crystal	space group	system	theory	remark	result
tetragonal Al2 Ge1 Se1	I-42d, #122	-	r2SCAN	-	rate of change of the top mode's frequency with pressure 6.3 cm-1/GPa; Grüneisen constant of the highest-frequency vibration 1.00; minimum mode Grüneisen parameter γ_min (ω ≥ 50 cm-1) -1.4; bulk modulus B 63 GPa
La3NS3	Pnma	-	r2SCAN	-	wavenumber of the highest-lying longitudinal polar phonon 513 cm-1
monoclinic Ca5 N6 Si2	C2/c, #15	-	r2SCAN	-	average on-site IFC (Ca) 128 N/m; average on-site IFC (Si) 532 N/m; average on-site IFC (N) 245 N/m
hexagonal N3 Y1 Zn3	P63/mmc, #194	at T = 600 K	r2SCAN	-	frequency ω at which the normalized cumulative κL reaches 50% 110 cm-1; frequency ω at which the normalized cumulative κL reaches 90% 244 cm-1
orthorhombic Cd1 Li2 O4 Si1	Pmn21, #31	-	r2SCAN	-	rms vibrational amplitude of lithium along a single axis at T = 0 K 0.079 Å; rms vibrational amplitude of cadmium along a single axis at T = 0 K 0.040 Å; rms vibrational amplitude of silicon along a single axis at T = 0 K 0.042 Å; rms vibrational amplitude of oxygen along a single axis at T = 0 K 0.056 Å
tetragonal La3 N11 Si6	P4bm, #100	-	r2SCAN	-	rms thermal displacement of La atoms parallel to c at 298 K 0.080 Å; rms displacement of La perpendicular to c at 298 K 0.058 Å; rms thermal displacement of Si atoms parallel to c at 298 K 0.054 Å; rms displacement of Si perpendicular to c at 298 K 0.053 Å; rms thermal displacement of N atoms parallel to c at 298 K 0.069 Å; rms displacement of N perpendicular to c at 298 K 0.070 Å
trigonal Al1 Ir1 La1 O6	P-31c, #163	at T = 300 K	r2SCAN	-	frequency at which the normalised accumulated lattice thermal conductivity for 100 nm crystallites reaches 50% 73 cm-1; frequency at which the normalised accumulated lattice thermal conductivity for 100 nm crystallites reaches 90% 219 cm-1
rhombohedral O12 P3 Ta1 Ti1	R3c, #161	free carriers (electrons)	HSE06 + SOC	The electrons are so heavy that they may hop rather than move in bands, which the calculation assumes	S (300 K, doping 1e+18 cm⁻³) -761 uV/K; S (300 K, doping 1e+19 cm⁻³) -562 uV/K; S (300 K, doping 1e+20 cm⁻³) -364 uV/K; S (300 K, doping 1e+21 cm⁻³) -161 uV/K
orthorhombic Ba1 O3 Pd1 Sr1	Imm2, #44	-	r2SCAN	-	ion-clamped dielectric constant 5.39; phonon contribution to the static permittivity 11.4; refractive index n 2.32; refractive index anisotropy (Δn) 0.412; reflectance R (hν < Eg) 0.158; electronic part of the polarisability (αel) 13.9 Å³ per formula unit
orthorhombic B1 O2 Se1 Y1	Cmc21, #36	p-type carriers	r²SCAN + SOC	-	S (300 K, doping 1e+18 cm⁻³) 530 uV/K; S (300 K, doping 1e+19 cm⁻³) 332 uV/K; S (300 K, doping 1e+20 cm⁻³) 138 uV/K; S (300 K, doping 1e+21 cm⁻³) 13 uV/K
tetragonal Ba1 Ca1 O1 Sb2 Sr2	I4mm, #107	at T = 600 K	r²SCAN+rVV10	-	frequency at which the normalised accumulated lattice thermal conductivity for 100 nm crystallites reaches 50% 48 cm-1; frequency at which the normalised accumulated lattice thermal conductivity for 100 nm crystallites reaches 90% 148 cm-1
TbBS3	Pna21	at 300 K	r2SCAN	-	κ_lat 2.0 W m-1 K-1; lattice thermal conductivity without isotope scattering 2.0 W m-1 K-1; phonon thermal conductivity for a grain size of 100 nm 1.4 W m-1 K-1; lattice thermal diffusivity 1.2 mm²/s; CV 1.76 MJ/(m³ K); heat-capacity-weighted mean anharmonic linewidth relative to frequency (%) 2.2
monoclinic bismuth octaborate	P21, #4	-	r2SCAN	without LO-TO splitting	top zone-centre optical mode 1555 cm-1
zircon (ZrSiO4)	-	-	r2SCAN	-	Fröhlich polaron binding energy Ep (hole) 321 meV; Fröhlich polaron binding energy Ep (electron) 385 meV
Pt2Al3	P-3m1	at 600 K	r2SCAN	metallic, and in good metals electrons carry most of the heat; by r2SCAN, their part is 120 W/(m K) at 300 K; the lattice part leaves out scattering by electrons, so may be too high	a-axis phonon thermal conductivity κph 4.1 W m-1 K-1; b-direction phonon thermal conductivity kph 4.1 W m-1 K-1; κL,c 4.6 W m-1 K-1
SrSnSi3O9	P-6c2	electrons	HSE06 + SOC	-	S (300 K, doping 1e+18 cm⁻³) -405 uV/K; S (300 K, doping 1e+19 cm⁻³) -214 uV/K; S (300 K, doping 1e+20 cm⁻³) -66 uV/K